DFT results

r²SCAN predicts that BaMn4O7 (space group P63/m) (remark: not the ground state; doubtful) has a maximum local spin moment of 3.945 μ_B.
r2SCANh gives BiIn2FeO6 (space group R3) (remark: not the ground state) a maximum local spin moment of 4.127 μ_B.